Calculated properties

Compound  Symmetry  Functional  Average volume per atom [Å³/atom]
Pb3S  Pbcm  r2SCAN+rVV10  28.5
Sc6ReAs2  P-62m  r²SCAN  20.4